Task: estimate the HSE06 (partly with r2SCAN force constants) + T-matrix and Boltzmann transport result for a rhodium dopant on an indium site in ZnInGaO₄ (R3m) (ordered model, charge q = 0, n_def = 1×10²⁰ cm⁻³) (remark: the same calculation in r2SCAN missed its lab check; the real, disordered material conducts heat much less well).
Answer: mean phonon-defect scattering rate from the force-constant change alone (0.5 THz) 0.0040 ns⁻¹, mean phonon-defect scattering rate from the force-constant change alone (1 THz) 0.060 ns⁻¹, mean phonon-defect scattering rate from the force-constant change alone (1.5 THz) 0.31 ns⁻¹, mean phonon-defect scattering rate from the force-constant change alone (2 THz) 0.93 ns⁻¹, mean phonon-defect scattering rate from the force-constant change alone (3 THz) 33 ns⁻¹ and mean phonon-defect scattering rate from the force-constant change alone (4 THz) 26 ns⁻¹